Calculated properties

DD-PBE0 on HSE06 geometries run on α-Al2O3 [R-3c, No. 167], O-site vacancy paired with an O-site vacancy, charge +1, spin 1/2, about Ci symmetry, nucleus: Al with 5 O at 1.80 to 1.97 Å, 2.92 Å from the atom with the most spin, mean of 2 alike finished: ²⁷Al nuclear quadrupole coupling constant (NQCC) = 5.18 MHz, Voronoi spin population of the atom = 0.080 electrons
DD-PBE0 on HSE06 geometries run on wurtzite AlN [P6_3mc, No. 186], C interstitial, charge +1, spin 1/2, about Cs symmetry, nucleus: Al with 4 N at 1.84 to 1.91 Å, 1.91 Å from the atom with the most spin finished: ²⁷Al nuclear quadrupole coupling constant (NQCC) = 15.5 MHz, Voronoi spin population of the atom = 0.000 electrons